Calculated properties

Task: estimate the HSE06 on r2SCAN geometries result for an H atom (of a hydroxyl; nearest O at 0.971 and 2.54 Å; its O has Ga at 1.99 Å (which has 5 O), Ga at 2.02 Å (4 O), In at 2.43 Å (5 O)) at an O vacancy holding two H (charge +2; as one H on metal and a hydroxyl; the missing O was bonded to 2 In, 1 Ga and 1 Zn; nearest metals Ga at 1.7 Å, In at 2.2 Å, Zn at 2.6 Å, In at 2.7 Å and Ga at 3.7 Å) in amorphous In-Ga-Zn oxide (In:Ga:Zn = 1:3:2) (remark: such values missed their lab check, which had only other elements; a learned potential made the glass).
Answer: NQCC C_Q for ²H 0.286 MHz and asymmetry parameter η of the electric field gradient tensor 0.02

Q: What does LAK on r2SCAN geometries give for an H atom (neighbours Zn at 1.67 Å (which has 3 O), In at 1.91 Å (5 O); nearest O at 2.54 and 2.81 Å) at interstitial H (charge -1; as H on metal; nearest metals Zn at 1.7 Å, In at 1.9 Å, Zn at 2.8 Å, Zn at 2.9 Å and Zn at 3.2 Å) in amorphous 1:3:6 indium-gallium-zinc oxide (remark: such values missed their lab check, which had only other elements; a learned potential made the glass; usually not the lowest form at this charge)?
A: The NQCC C_Q for ²H is 0.067 MHz and the asymmetry parameter η of the electric field gradient tensor is 0.23.